formula  space group  system  theory  remark  result
(1 1 0)-oriented NbPdTi₂ surface  P4/mmm  4.5 Å film  r²SCAN+SOC  -  mean density of states in a window of roughly ±0.2 eV centred on EF 1.615 states/eV per atom
ReS₄W  Cm  atomically thin sheet, 1 layer  rev-vdW-DF2  -  mean density of states in a window of roughly ±0.2 eV centred on EF 0.499 states/eV per atom
(101̄0)-oriented AlCu₂ surface  P3̄m1  7.1 Å film  HSE06 hybrid DFT  doubtful: the cells may differ in a second way, such as a distortion that only some of them made, so their differences needn't come from the stated change  mean density of states in a window of roughly ±0.2 eV centred on EF 0.239 states/eV per atom
(1 1 0)-oriented AlCo₂Mo surface  Fm3̄m  4.1 Å film  PBEsol+SOC  doubtful  mean density of states in a window of roughly ±0.2 eV centred on EF 1.106 states/eV per atom
(101̄0)-oriented MgZn2-type ScTc₂ surface  -  4.5 Å film  r2SCAN meta-GGA  -  mean density of states in a window of roughly ±0.2 eV centred on EF 1.286 states/eV per atom
(1 1 0)-oriented MgRh₂W surface  P4/mmm  4.0 Å film  DFT-LDA  -  mean density of states in a window of roughly ±0.2 eV centred on EF 0.834 states/eV per atom
C40 VSi2  P6222  (11-20) surface, 7.5 Å film  HSE06 hybrid DFT  -  mean density of states in a window of roughly ±0.2 eV centred on EF 0.386 states/eV per atom
PdAg3  P63/mmc  -  HSE06 hybrid DFT  -  mean density of states in a window of roughly ±0.2 eV centred on EF 0.234 states/eV per atom
(1 0 1)-oriented Ge₂Mo₃Si₄ surface  I4/mmm  9.6 Å film  r2SCAN meta-GGA  -  mean density of states in a window of roughly ±0.2 eV centred on EF 0.403 states/eV per atom
Ti2Ga5  P4/mbm  (100) surface, 18.1 Å film  DFT (PBEsol)  -  mean density of states in a window of roughly ±0.2 eV centred on EF 0.749 states/eV per atom
CrIrNi  -  (010) film, about 8 Å thick (on the ordered crystal's own axes)  MS1  -  mean density of states in a window of roughly ±0.2 eV centred on EF 0.943 states/eV per atom
(1 0 1)-oriented Au₅Sn₄ surface  I4/m  11.3 Å film  HSE06 hybrid DFT  doubtful  mean density of states in a window of roughly ±0.2 eV centred on EF 0.265 states/eV per atom
(1 0 0)-oriented Cr₃Pd₇ surface  C2/m  13.5 Å film  r²SCAN+rVV10  not the ground state  mean density of states in a window of roughly ±0.2 eV centred on EF 0.979 states/eV per atom; DOS spin polarization near EF 60.21 %; maximum site-projected spin moment 3.740 μ_B
(0 1 0)-oriented Pt₂Ru₅ surface  Immm  3.8 Å film  vdW-DF  -  mean density of states in a window of roughly ±0.2 eV centred on EF 1.686 states/eV per atom
(0 0 1)-oriented Nb₈Ta₃ surface  C2/m  12.4 Å film  HSE06 hybrid DFT  -  mean density of states in a window of roughly ±0.2 eV centred on EF 1.014 states/eV per atom
Mo₃S₁₀TaW  Cm  atomically thin sheet, 2 layers  r2SCAN meta-GGA  -  mean density of states in a window of roughly ±0.2 eV centred on EF 0.238 states/eV per atom
(1 0 1)-oriented Cu₄PdPt₅ surface  P4/mmm  10.8 Å film  HSE06 hybrid DFT  doubtful  mean density of states in a window of roughly ±0.2 eV centred on EF 0.582 states/eV per atom
(1 1 0)-oriented MoNb₂V surface  Fm3̄m  6.7 Å film  HSE06 hybrid DFT  -  mean density of states in a window of roughly ±0.2 eV centred on EF 0.949 states/eV per atom
NbNiAl2  P4/mmm  (110) surface, 10.1 Å film  HSE06 hybrid DFT  -  mean density of states in a window of roughly ±0.2 eV centred on EF 0.360 states/eV per atom
(1 1 0)-oriented AgCu₇ surface  P4/mmm  3.7 Å film  DFT-LDA  -  mean density of states in a window of roughly ±0.2 eV centred on EF 0.293 states/eV per atom
VCoNi2Si5  Imm2  -  vdW-DF3-opt2  -  mean density of states in a window of roughly ±0.2 eV centred on EF 0.370 states/eV per atom
(112̄0)-oriented O₂SnV surface  R3̄m  7.6 Å film  r2SCAN meta-GGA  -  mean density of states in a window of roughly ±0.2 eV centred on EF 0.308 states/eV per atom; maximum site-projected spin moment 1.935 μ_B
CoNiZr₂  P2₁/m  -  HSE06 hybrid DFT  -  mean density of states in a window of roughly ±0.2 eV centred on EF 0.656 states/eV per atom
Y3NiZn2Al3  P-62m  (10-10) surface, 18.0 Å film  HISS  -  mean density of states in a window of roughly ±0.2 eV centred on EF 0.461 states/eV per atom